DFT results

1. Nb3Si2 [P4/mbm]: rVV10 average DOS within approximately ±0.4 eV of the Fermi level 0.594 states/eV per atom
2. ScZrN2 [P4/mmm], (110) surface, 4.5 Å film: r²SCAN+SOC surface energy γ 1.6 J/m²
3. Zr6ZnSb2 [P31m]: DFT-HSE06 average DOS within approximately ±0.4 eV of the Fermi level 0.471 states/eV per atom
4. Ta4CrFe3 [P4/mmm]: DFT-r2SCAN average DOS within approximately ±0.4 eV of the Fermi level 0.707 states/eV per atom, DOS spin polarization near E_F 22.57 %, largest atomic spin magnetic moment 1.732 μB
5. SrBi2O6 [P63/mcm], neutral Bi vacancy, 36-atom cell: DFT-r2SCAN total spin magnetic moment of the cell 5 μB, largest atomic spin magnetic moment 0.793 μB
6. Rh2CuAl [Fm-3m], (110) surface, 8.3 Å film: PET-MAD-S 1.6 (machine-learned potential) surface energy γ 2.2 J/m²
7. Ca₂AgCu₂(100) surface [C2/c], t_film = 14.2 Å: DFT-PBEsol work function Φ 2.8 eV
8. SrSbAsO₆ [P312], neutral Hᵢ defect, 27-atom simulation cell, with respect to the elemental phases: SevenNet-0 (machine-learned potential) ΔE_f 0.3 eV
9. HfTi₂N₂ [Immm]: BEEF-vdW computed band gap 0.0 eV
10. IrCo₄Cu₃Al₈ [Pmm2], Pd_Cu defect (next to 8 Al, 5 Cu and 1 Ir), 1/6 substitution: DFT (LDA) (remark: doubtful: it includes the strain energy of another functional's geometry) substitution energy -1.4 eV
11. Pd4Te [Fdd2], (010) surface, 6.6 Å film: DFT-PBEsol work function Φ 4.6 eV
12. V₃B₄ [Immm]: DFT-HSE06 average DOS within approximately ±0.2 eV of the Fermi level 0.298 states/eV per atom
13. Sc₄P₃N [Pm3̄m]: PET-OMat-S (machine-learned potential) (remark: doubtful: the cell and its end members may not have kept one structure) ΔE_mix vs. Fm3̄m ScN and Fm3̄m ScP 257.9 meV/atom
14. V₆RhCu [Pm3̄], Pt_Rh defect, 1/4 substitution: DFT-r2SCAN unit-cell edge length a 4.717 Å, mean dopant-site bond length (CN = 12) 2.652 Å, relative change in volume per atom 0.356 %
15. Ag₄Cu(100) surface [P4/nmm], t_film = 11.4 Å: DFT-HSE06 computed band gap 0.0 eV
16. Pd₆ZnSi [I4/mmm]: rev-vdW-DF2 (remark: doubtful: it includes the strain energy of another functional's geometry) formation enthalpy -0.4 eV/atom